| Crystal | Space group | Theory | Remark | Energy of mixing from BaPbZr2O6 and BaSnZr2O6 in the Pmm2 structure [meV/atom] |
|---|---|---|---|---|
| Zr4PbSnBa2O12 | Amm2 | MACE-MPA-0 (machine-learned potential) | doubtful: the cell and its end members may not have kept one structure | -3.295 |